{"compound": "HgEu₃O(221)", "space_group": "Pm3̄m", "method": "r2SCAN+rVV10", "surface energy γ [J/m²]": 0.90}
{"compound": "RbMo3Te3", "space_group": "P63/m", "system": "(10-10) surface", "method": "RPBE", "surface energy γ [J/m²]": 0.09}
{"compound": "Ti4GeN2", "space_group": "Cmcm", "system": "(131) surface", "method": "r2SCAN", "surface energy γ [J/m²]": 1.90}
{"compound": "Bi₁₆SiO₄₀S₇(100)", "space_group": "P1", "method": "r2SCAN", "remark": "may be polar", "surface energy γ [J/m²]": 0.52}
{"compound": "Ir₇Co₂₄Sc₁₆Li(201̄)", "space_group": "C2/m", "method": "r2SCAN", "surface energy γ [J/m²]": 1.93}
{"compound": "Zr₅Ge₄(101̄1)", "space_group": "P6₃/mcm", "method": "r2SCAN", "surface energy γ [J/m²]": 1.80}
{"compound": "Zr2N", "space_group": "P42/mnm", "system": "(111) surface", "method": "r2SCAN+rVV10", "surface energy γ [J/m²]": 2.29}
{"compound": "WCd₃Hg₈Te₁₂(111)", "space_group": "P1", "method": "r2SCAN+rVV10", "remark": "perhaps lowered by a distortion", "surface energy γ [J/m²]": 0.25}
{"compound": "MnNbP(101)", "space_group": "Pnma", "method": "r2SCAN", "surface energy γ [J/m²]": 2.35}
{"compound": "K2Ag2SnSe4", "space_group": "P2/c", "system": "(001) surface", "method": "r2SCAN+rVV10", "surface energy γ [J/m²]": 0.38}
{"compound": "SnHgCu₂Te₃Se(010)", "space_group": "Cm", "method": "r2SCAN+rVV10", "surface energy γ [J/m²]": 0.47}
{"compound": "Al₅V(112̄0)", "space_group": "P6₃22", "method": "r2SCAN", "surface energy γ [J/m²]": 1.26}
{"compound": "Tm₅Te₈(001)", "space_group": "C2/m", "method": "r2SCAN+rVV10", "surface energy γ [J/m²]": 0.57}
{"compound": "Gd5Ni2Bi", "space_group": "I4/mcm", "system": "(105) surface", "method": "r2SCAN", "surface energy γ [J/m²]": 0.90}
{"compound": "diniobium carbide (Nb₂C)", "space_group": "Fd3̄m", "system": "(100) slab", "method": "r2SCAN", "surface energy γ [J/m²]": 2.22}
{"compound": "Al₉Co₂Sr(112̄0)", "space_group": "P6/mmm", "system": "spin-unpolarized", "method": "r2SCAN", "surface energy γ [J/m²]": 1.53}
{"compound": "gamma-nickel orthosilicate(211)", "method": "r2SCAN+U", "surface energy γ [J/m²]": 2.04}
{"compound": "Al₃FeTa₂(112̄0)", "space_group": "P6₃/mmc", "method": "r2SCAN", "surface energy γ [J/m²]": 2.35}
{"compound": "AlTa₃C(001)", "space_group": "Cmcm", "method": "r2SCAN", "surface energy γ [J/m²]": 2.56}
{"compound": "MnLaSi₂(150)", "space_group": "Cmcm", "method": "r2SCAN", "surface energy γ [J/m²]": 1.01}
{"compound": "La8Ti8Sb7PO48", "space_group": "P312", "system": "(10-10) surface", "method": "r2SCAN", "remark": "may be polar", "surface energy γ [J/m²]": 1.49}
{"compound": "Pb₂Ca₃BaO₈(010)", "space_group": "Pm", "method": "r2SCAN", "surface energy γ [J/m²]": 1.12}
{"compound": "CsHg2Bi", "space_group": "Pnma", "system": "(110) surface", "method": "r2SCAN", "surface energy γ [J/m²]": 0.13}
{"compound": "Ba₂ZnP₂O₈(001)", "space_group": "P2₁/c", "method": "r2SCAN", "remark": "perhaps lowered by a distortion", "surface energy γ [J/m²]": 0.47}